First-principles data

DFT (LDA) run on AgCd2InS4 (#121), P = 3 GPa finished: lowest optical phonon at the zone centre (negative if imaginary) = 31.18 cm⁻¹
DFT (LDA) run on Ga2Al2P3Bi (#156) finished: density of states within about 0.2 eV of the Fermi level = 0.147 states/eV per atom
DFT-PBEsol run on RuAsTe (P21/c) finished: calculated smallest direct gap = 1.199 eV
PET-OMAD-S (machine-learned potential) run on SnCuP (#189) finished: shear modulus (Hill average) = 18.05 GPa, Young's modulus (Hill average) = 50.75 GPa, elastic constant C11 = 115.8 GPa, elastic constant C12 = 77.69 GPa, elastic constant C13 = 79.25 GPa, elastic constant C33 = 103.2 GPa
DFT-HSE06 run on YIn2AlN4 (#25) finished: formation energy = -0.65 eV per atom
DFT-HSE06 run on Mg2Hg2S2SeTe (#8) finished: volume = 27.5 Å³ per atom
PET-OMat-S (machine-learned potential) run on NbFeCoSi (F-43m) (remark: without LO-TO splitting) finished: highest zone-center phonon frequency = 279 cm⁻¹
r2SCAN+rVV10 run on MoCu3 (#194), at the lattice parameters of MoIr3 (remark: doubtful: the average over energy may be far from the value at the Fermi level itself, and can even change the other way) finished: density of states within about 0.2 eV of the Fermi level = 0.902 states/eV per atom
DFT-r2SCAN run on KCaI2Br (#1), ε_biax = +3% in the (001) plane (remark: without LO-TO splitting) finished: highest zone-center phonon frequency = 186 cm⁻¹
revM06 run on Ga2GeSe (I-42d) finished: calculated smallest direct gap = 2.530 eV
PET-OMat-S (machine-learned potential) run on TiAuGa (#216) finished: volume = 18.8 Å³ per atom
DFT-r2SCAN run on BeCuInSe3 (#8) finished: density = 5.365 g/cm³, mean distance to the nearest neighbour = 2.326 Å, lattice constant a = 13.07 Å, lattice constant b = 3.951 Å, lattice constant c = 5.626 Å, β of the conventional cell = 115.3 °
DFT-PBEsol run on Rb2Na2ZrS3Se (#1) finished: volume = 34.9 Å³ per atom
optB86b-vdW run on Sn2TaSe4Te2 (#12) finished: calculated band gap = 0.00 eV
MACE-MPA-0 (machine-learned potential) run on CdBe3S3Se (#25), uniaxial strain ε = -3% along [100] finished: lowest optical phonon at the zone centre (negative if imaginary) = 67.14 cm⁻¹
DFT-PBEsol run on RhNiAg4 (Pmmm), on the lattice of RhPdAg4 finished: lowest optical phonon at the zone centre (negative if imaginary) = 52.43 cm⁻¹
DFT-PBEsol run on MgAuP (#129) (remark: without LO-TO splitting) finished: highest zone-center phonon frequency = 338 cm⁻¹
r2SCAN+SOC run on KPt2P2 (#139) finished: formation energy = -0.52 eV per atom
HSE06+D3 run on InGaSSe2 (#160) finished: volume = 24.8 Å³ per atom
SevenNet-l3i5 (machine-learned potential) run on SnPtO4 (#109) finished: formation energy = -1.03 eV per atom
PET-OMat-S+D3(BJ) (machine-learned potential) run on KNa2Au3SbP (#160) finished: lowest optical phonon at the zone centre (negative if imaginary) = 37.26 cm⁻¹
DFT-HSE06 run on HfWS2Te2 (#156) finished: density of states within about 0.2 eV of the Fermi level = 0.190 states/eV per atom
DFT-PBEsol run on Ba3P2Se8 (#166) finished: formation energy = -1.04 eV per atom
DFT-HSE06 run on Pt3Ag (#12) finished: calculated band gap = 0.00 eV